Simulation summary

r2SCAN with HSE06 band edges predicts that largely disordered BePb/a-HfSiO4, with 7 interfacial O atoms per nm² (remark: a learned potential made the glass; doubtful) has a p-type Schottky barrier height of 4.165 eV.

r2SCAN+rVV10 gives iridium oxide (110) grown on strontium(0001) a work of separation (WoS) of 3.75 J m⁻², a shortest nearest-neighbour distance across the interface of 2.32 angstrom and a contact potential of 3.19 eV.

r2SCAN+rVV10 predicts that bismuth(0001) on an yttrium tantalate (−111) (M′-fergusonite structure) substrate (remark: this method failed a lab check: a work of adhesion's change between two substrates) has an interfacial cleavage energy of 0.32 J m⁻², a min(W_sep, 2γ_metal) of 0.32 J m⁻² and a contact angle of 88 deg.

r2SCAN+rVV10 predicts that Pna21 MgSiN2(010) on I-42d CuInSe2(101) has a work of separation (WoS) of 0.96 J m⁻², a shortest nearest-neighbour distance across the interface of 1.85 angstrom and an interface dipole (ID) of -0.62 eV.

r2SCAN+rVV10 with HSE06 band edges predicts that Pnma TaVO5(100) on Pmc21 InGaN2(110) [wurtzite (10-10)] has a barrier height for holes going from the film to the substrate of -2.78 eV and a barrier height for electrons going from the substrate to the film of -0.88 eV.

r2SCAN predicts that an a-Ta0.6P0.4O2.5/gallium nitride stack (remark: a learned potential made the glass) has a mass density of the insulator of 4.728 g cm⁻³ and an ion-clamped dielectric constant of the insulator of 3.020.

r2SCAN predicts that cadmium sulfide (10-10) covered by titanium disilicide has an interface energy per unit area of 0.58 J m⁻².

r2SCAN with HSE06 band edges predicts that PdPb2 on 6H-SiC(000-1) (remark: this method failed its lab check) has an n-type Schottky barrier height of 1.21 eV and a p-type Schottky barrier height of 1.70 eV.

r2SCAN+rVV10 predicts that rhombohedral germanium telluride (11-20) grown on titanium dioxide (101) [I41/amd] has a work of separation (WoS) of 0.32 J m⁻², a shortest nearest-neighbour distance across the interface of 2.00 angstrom and an interface dipole (ID) of -0.26 eV.

r2SCAN+rVV10 predicts that Pm(0001) grown on tungsten disilicide (001) has a work of separation (WoS) of 3.76 J m⁻², a shortest nearest-neighbour distance across the interface of 2.85 angstrom and a contact potential of -1.28 eV.

r2SCAN+rVV10 with HSE06 band edges predicts that the tribarium silicate (112)/aluminum antimonide (110) interface has a barrier height for holes going from the film to the substrate of -0.53 eV and a barrier height for electrons going from the substrate to the film of 2.85 eV.

r2SCAN gives SiGe(110) covered by titanium an interface energy per unit area of -1.18 J m⁻².

a dielectric-dependent hybrid with spin–orbit coupling predicts that the CaSn0.5Zr0.5O3/strontium zirconate heterojunction on a (001) KTaO3 substrate (remark: this method failed a lab check: barrier for electrons) has a barrier height for electrons going from the first layer to the second layer of -0.595 eV.

r2SCAN with HSE06 band edges predicts that O-terminated diamond(100) covered by TaNi2Ga (remark: this method failed its lab check) has an n-type Schottky barrier height of 2.90 eV and a p-type Schottky barrier height of 2.39 eV.

r2SCAN predicts that amorphous SiO2/largely crystalline HfO2 with an oxide layer of 50% Nb and 50% Ta (remark: a learned potential made the glass) has a threshold voltage shift of -0.201 V, an added thickness of 3.361 angstrom and a per-cation energy referenced to the corresponding crystalline oxide of 0.111 eV.

r2SCAN+rVV10 predicts that molybdenum disilicide (001) grown on Ba2ZnBi2(010) (remark: this method failed a lab check: work of separation) has a work of separation (WoS) of 1.10 J m⁻².